Q: What does WC give for WMoGe2Si2 (100) (C2/m, No. 12) (4.0 Å film)?
A: The DOS near EF (about ±0.2 eV) is 1.007 states/eV per atom.